* SiSF8 (R3, No. 146): r2SCAN+rVV10 mass density 2.47 g cm⁻³, decomposition energy ΔE_d (compound minus competing phases) 66 meV per atom, cohesion energy 4.01 eV atom⁻¹
* Zr3TiTa16N24 (P312, No. 149): r2SCAN mass density 11.97 g cm⁻³, decomposition energy ΔE_d (compound minus competing phases) 2 meV per atom, cohesion energy 7.47 eV atom⁻¹, total DOS at the Fermi energy 0.04 per eV per atom
* HgS (Pa-3, No. 205): HSEsol mass density 8.62 g cm⁻³, decomposition energy ΔE_d (compound minus competing phases) 83 meV per atom [lab value: HgS (alpha, P3121): density 8.1 g/cm³ (298 K)]
* Zr6Os2Ir (I4/mmm, No. 139): r2SCAN mass density 10.76 g cm⁻³, decomposition energy ΔE_d (compound minus competing phases) 67 meV per atom, cohesion energy 6.83 eV atom⁻¹, total DOS at the Fermi energy 0.83 per eV per atom
* NiMn4O5 (I4/m): r2SCAN+U mass density 5.63 g cm⁻³, decomposition energy ΔE_d (compound minus competing phases) 23 meV per atom
* MgGe4Se5 (R3m): r2SCAN+rVV10 mass density 5.41 g cm⁻³, decomposition energy ΔE_d (compound minus competing phases) 90 meV per atom, cohesion energy 3.55 eV atom⁻¹
* LiHf2S4 (Fd-3m, No. 227): r2SCAN mass density 5.65 g cm⁻³, decomposition energy ΔE_d (compound minus competing phases) -2 meV per atom, cohesion energy 5.50 eV atom⁻¹, total DOS at the Fermi energy 0.49 per eV per atom
* BiTe2 (P-3m1): optB86b-vdW mass density 7.66 g cm⁻³, decomposition energy ΔE_d (compound minus competing phases) 92 meV per atom, total DOS at the Fermi energy 0.72 per eV per atom